First-principles data

Calculations on Hf3TiO8 [I-42m] with DFT (r2SCAN) yield a theoretical density of 9.04 g cm⁻³, an energy relative to competing phases of 35 meV/atom and a cohesive energy per atom of 7.52 eV/atom.

With DFT (r2SCAN), we obtain for a (2 1 1)-oriented surface of CsCl-type MgPd [Pm-3m] a vacuum work function of 3.9 eV.

With r2SCAN+U, we obtain for Mn$_{13}$Al$_{4}$Ge$_{2}$Sb$_{2}$O$_{28}$ [C2/m] a bulk modulus of 141 GPa.

Calculations on Hf$_{3}$S$_{2}$ [I4/mmm] with r2SCAN+D4 yield a V/N of 19 Å³/atom.

Calculations on La2Th2C3 [R-3m] with DFT (r2SCAN) yield a theoretical density of 7.85 g cm⁻³, an energy relative to competing phases of -4 meV/atom, a cohesive energy per atom of 6.44 eV/atom and a density of states at the Fermi level of 0.43 per eV per atom.

Calculations on the (10-10) surface of Ti2Sn [P63/mmc] with DFT (r2SCAN) yield a surface energy σ of 1.7 J/m^2.

Experiment gives TiTeSe (CdI2 type, P-3m1) a density of 5.79 g/cm³ (X-ray diffraction). Calculations on TiTeSe [P2$_{1}$/m] with r2SCAN+rVV10 yield a theoretical density of 5.57 g cm⁻³, an energy relative to competing phases of 12 meV/atom, a cohesive energy per atom of 4.42 eV/atom and a density of states at the Fermi level of 0.27 per eV per atom.

Calculations on a (0001)-oriented surface of Co$_{3}$GaGe$_{2}$ [P6/mmm] with DFT (r2SCAN) yield a surface energy σ of 1.4 J/m^2.

With optB86b-vdW, we obtain for YSBr [Pmmn] a formation energy of -2.1 eV/atom.

Calculations on AgPb$_{15}$Zr$_{16}$O$_{48}$ [R3] with DFT (r2SCAN) yield a shear modulus of 52 GPa and a tensile modulus of 134 GPa.

Calculations on Cs$_{2}$Mg$_{2}$Te$_{3}$ [C2/m] with r2SCAN+rVV10 yield a formation energy of -1.2 eV/atom.

Calculations on Ba$_{8}$Ca$_{8}$Mo$_{7}$PoF$_{56}$ [P1] with r2SCAN+U (remark: the magnetic order is undecided) yield a magnetic moment per atom of 0.3 μB/atom.

With HSE06 with spin-orbit coupling, we obtain for AgIn2AsS2 [I-4m2] a calculated energy band gap of 0.8 eV.

Calculations on Mg6Cu16Si7-type Hf$_{6}$Ni$_{16}$Ge$_{7}$ with DFT (r2SCAN) yield a V/N of 13 Å³/atom.

Calculations on AgHg2AlS4 [I-42m] with DFT (r2SCAN) yield a theoretical density of 5.86 g cm⁻³, an energy relative to competing phases of 22 meV/atom and a cohesive energy per atom of 2.96 eV/atom.

Calculations on sodium substituting for aluminum in Al$_{2}$CS [I-42d] with the study of a defect (r2SCAN, along one configuration coordinate) yield a full width at half maximum of the defect emission at 300 K of 0.34 eV and a defect Huang-Rhys factor S of 4.9.

Calculations on La3ScO6 [R-3] with hybrid DFT (HSE06) yield a calculated minimum direct band gap of 5.63 eV, a theoretical density of 5.64 g cm⁻³ and an energy relative to competing phases of 32 meV/atom.

With an optimally tuned hybrid (PBE-based), we obtain for CaIn$_{2}$Se$_{4}$ [R-3m] an optimally tuned short-range exact-exchange fraction of 38.5 % and a spatial spread of the Wannier orbital on which the hybrid functional is tuned of 2.33 Å².

With DFT (r2SCAN), we obtain for Ag [Fm-3m] a magnetic moment per atom of 0.0 μB/atom.

Calculations on MnV2O4 [I41/a] with r2SCAN+U yield a formation energy of -2.4 eV/atom.

With r2SCAN+rVV10, we obtain for Al5Sb3Te3 [P2221] a magnetic moment per atom of 0.0 μB/atom.

Calculations on Cd$_{3}$BeS$_{4}$ [I-42m] with QSGW yield an E$_{g}$^dir (QSGW) of 3.63 eV.

With DFT (r2SCAN), we obtain for the (010) surface of CaNiAl4 [Cmcm] an E$_{ad}$ (intact NH$_{3}$, r2SCAN) of -0.85 eV.

With DFT (r2SCAN), we obtain for Fe$_{8}$Co$_{2}$Ge [C2/m] a bulk modulus of 174 GPa.

With DFT (r2SCAN), we obtain for Ba2InSbTe5 [Pnma] a magnetic moment per atom of 0.0 μB/atom.

Calculations on the (10-10) surface of Zr3Ru3Ge2B [P-62m] with DFT (r2SCAN) yield a vacuum work function of 4.1 eV.

Calculations on a (10-11)-oriented surface of Y$_{3}$PtAg$_{2}$ [P-3m1] with DFT (r2SCAN) yield a surface energy σ of 1.1 J/m^2.

Calculations on a (1 0 0)-oriented surface of UNi$_{4}$Zn [F-43m] with DFT (r2SCAN) yield a vacuum work function of 3.4 eV.

With r2SCAN+rVV10, we obtain for a (1 0 0)-oriented surface of Ag$_{8}$In$_{7}$IrTe$_{8}$Se$_{8}$ [C2] a surface energy σ of 0.4 J/m^2.

With DFT (r2SCAN), we obtain for a neutral zinc-site vacancy in chalcopyrite zinc germanium diarsenide [I-42d] (zinc-rich environment) a formation energy of 2.2 eV.

With DFT (r2SCAN), we obtain for Ti$_{3}$Pd$_{4}$Zn$_{4}$ [Immm] a magnetic moment per atom of 0.0 μB/atom.

Calculations on FeSbSe [P2$_{1}$/c] with HSE06 with spin-orbit coupling where it matters, at 300 K yield a HSE06 density-of-states hole mass m$_{dh}$ of 2.17 m0.